According to r2SCAN+rVV10, Y₆TeO₁₂ in R-3, no. 148 has a B_0 of 158 GPa.

According to DFT (r2SCAN), SrLu₂O₄ in Pnma, no. 62 has a B_0 of 136 GPa.

At the r2SCAN+rVV10 level, La₁₀Sn₃Sb₃ in P-62m, no. 189 shows a B_0 of 51 GPa.

According to DFT (r2SCAN), CoPtBe₂ in Fm-3m, no. 225 has a B_0 of 186 GPa.

At the DFT (r2SCAN) level, ScZr₆N₈ in Fm-3m, no. 225 shows a B_0 of 239 GPa.

According to DFT (r2SCAN), PdAu₃ in I4/mmm, no. 139 has a B_0 of 161 GPa.

At the r2SCAN+rVV10 level, ordered ZnSnSb₁.₅P₀.₅ in C2, no. 5 shows a B_0 of 55 GPa.

According to DFT-PBEsol, BaRhSb₂ in Cmcm, no. 63 has a B_0 of 70 GPa.

At the DFT (r2SCAN) level, Ba₅MgIr₄O₁₈ in P1, no. 1 shows a B_0 of 35 GPa.

According to r2SCAN+rVV10, SrCaMgSi₂O₇ in P2₁, no. 4 has a B_0 of 97 GPa.

At the DFT (r2SCAN) level, ScMnPt2 in I4/mmm shows a B_0 of 160 GPa.

At the r2SCAN+rVV10 level, Y₃InO₆ in Ia-3, no. 206 shows a B_0 of 154 GPa.